A 2D form of GeSb2SeTe3 (ε_biax = +4% in plane) was studied in DFT (PBEsol) (remark: doubtful), where its CBM depth below vacuum equals 4.5 eV.